Calculated properties

1. Fe3Pd2CuSb3 (Pm): r²SCAN calculated band gap 0.00 eV
2. β-Li3N (P63/mmc): an optimally tuned hybrid calculated band gap 2.71 eV; vs lab value: Li3N (P6/mmm): band gap 2.2 eV (300 K)
3. K2PtBr4 (P4/mmm): HSE calculated band gap 2.75 eV
4. Sr2Pb2Ti3O10 (Fmm2): r2SCAN+rVV10 calculated band gap 2.30 eV
5. orthorhombic Ca₂LaVO₆ (Cmc2₁, orthorhombic): HSE calculated band gap 4.05 eV
6. tetragonal CaInAlTe₄ (P4/nbm, tetragonal): HSE calculated band gap 1.19 eV
7. beta-gallium oxide hydroxide: DD-RSH-CAM with spin-orbit coupling calculated band gap 6.70 eV; vs lab value: GaO(OH) (α, Pnma): optical gap 5.27 eV (direct allowed transition, sol-gel dip-coated film on quartz, UV-VIS absorption)
8. alpha-caesium lead triiodide: HSE calculated band gap 1.76 eV
9. tetragonal KIr₂P₂ (I4/mmm, tetragonal): r²SCAN calculated band gap 0.00 eV
10. orthorhombic Ac₂MgO₄ (Cmce, orthorhombic): r²SCAN calculated band gap 3.00 eV
11. beta-gallium monosulfide (P6₃/mmc, hexagonal): HSE calculated band gap 2.33 eV; vs lab value: band gap 2.5 eV
12. triclinic NbTe₂I₂ (P1̄, triclinic): HSE06+D3 calculated band gap 0.95 eV
13. tetragonal Pr₂Co₂Si₂Cl (P4̄m2, tetragonal): r²SCAN (remark: 4f levels left out) calculated band gap 0.00 eV
14. MoN2 (P-6m2): r2SCAN+rVV10 calculated band gap 1.06 eV
15. orthorhombic RbSn₂Te₂Cl (Pmn2₁, orthorhombic): HSE calculated band gap 1.07 eV
16. tetragonal AgCuZnCl₄ (I4̄, tetragonal): HSE calculated band gap 3.05 eV